Q: What does r2SCAN+U give for CoB₂O₄ (P1, No. 1)?
A: The volume is 9.2 Å³ per atom.

Q: What does r2SCAN+rVV10 give for Ag₄P₃ (R32, No. 155)?
A: The magnetic moment is 0.00 μB per atom.

Q: What does r2SCAN+U give for CuBaO₂ (P4₂/mmc, No. 131)?
A: The shear modulus is 52 GPa and the Young's modulus is 136 GPa.

Q: What does DFT (r2SCAN) give for B₂S₃(221̄) surface (Cm, No. 8) (remark: may be polar)?
A: The surface energy is 0.34 J/m².

Q: What does r2SCAN+rVV10 give for HfSnN2 (R3m)?
A: The magnetic moment is 0.00 μB per atom.

Q: What does r2SCAN+U+rVV10 give for CuGeO₃ (Pnma, No. 62)?
A: The magnetic moment is 0.00 μB per atom.

Q: What does DFT (r2SCAN) give for Mo₉Si (P4/n, No. 85)?
A: The density is 9.69 g/cm³, the energy above competing phases is 71 meV/atom, the cohesive energy is 5.59 eV/atom and the states at Fermi level is 0.46 per eV per atom.

Q: What does r2SCAN+rVV10 give for FeGa2S5 (P2/c) (remark: the magnetic order is undecided)?
A: The largest atomic moment is 2.29 μB and the magnetisation is 0.00 T.

Q: What does r2SCAN+U give for Ti₃MgO₄ (P1̄, No. 2)?
A: The volume is 10.7 Å³ per atom.

Task: estimate the r2SCAN+rVV10 result for Ca₅P₃(112̄0) surface (P6₃/mcm, No. 193).
Answer: surface energy 0.93 J/m²

Q: What does DFT (r2SCAN) give for CaSnSb2S6 (C2/c)?
A: The theoretical least direct gap is 0.86 eV.

Task: estimate the DFT (r2SCAN) result for CdRu₃W₃ (Cm, No. 8).
Answer: density 14.77 g/cm³, energy above competing phases 81 meV/atom, cohesive energy 6.21 eV/atom and states at Fermi level 0.68 per eV per atom

Q: What does r2SCAN+rVV10 give for half-Heusler PdTiSb?
A: The density is 7.68 g/cm³, the energy above competing phases is 82 meV/atom, the cohesive energy is 4.61 eV/atom and the states at Fermi level is 0.75 per eV per atom.

Task: estimate the DFT (r2SCAN) result for W₃Pa₂Si₄ (P2₁/c, No. 14).
Answer: density 12.30 g/cm³, energy above competing phases -48 meV/atom, cohesive energy 6.54 eV/atom and states at Fermi level 0.76 per eV per atom

Task: estimate the r2SCAN+U result for Ga₂Ni₂O₅ (P1̄, No. 2) (remark: the magnetic order is undecided).
Answer: magnetic moment 0.11 μB per atom

Task: estimate the r2SCAN+rVV10 result for Ge₂SiP₄ (Pnnm, No. 58).
Answer: formation energy -0.04 eV per atom

Q: What does DFT (r2SCAN) give for Pd2TiIn (Fm-3m)?
A: The shear modulus is 30 GPa and the Young's modulus is 84.7 GPa.

Task: estimate the DFT (r2SCAN) result for CoNi2Be3 (P-3m1).
Answer: magnetic moment 0.00 μB per atom

Q: What does DFT (r2SCAN) give for OsYBa₂O₆ (Fm3̄m, No. 225)?
A: The formation energy is -2.78 eV per atom.

Q: What does DFT (r2SCAN) give for VThB₄ (Cmmm, No. 65)?
A: The density is 8.19 g/cm³, the energy above competing phases is 0 meV/atom, the cohesive energy is 6.61 eV/atom and the states at Fermi level is 0.09 per eV per atom.

Task: estimate the r2SCAN+U+rVV10 result for Co₂ClF₃ (C2/m, No. 12).
Answer: density 4.10 g/cm³ and energy above competing phases 29 meV/atom

Task: estimate the hybrid DFT (HSE06) result for BaV2F12 (Fd-3).
Answer: theoretical least direct gap 5.31 eV, density 1.42 g/cm³ and energy above competing phases 34 meV/atom

Task: estimate the DFT (r2SCAN) result for SnFe₂ThC (Cmcm, No. 63).
Answer: formation energy -0.18 eV per atom

Task: estimate the r2SCAN+U result for ZrNi₂O₅ (R3̄m, No. 166).
Answer: magnetic moment 0.00 μB per atom